DFT results

Sn4C2O12P2 (space group P2_1/c) / r2SCAN / theoretical direct band gap deformation potential ∂E_g,dir/∂ln V: 1.60 eV / bulk modulus B: 17.4 GPa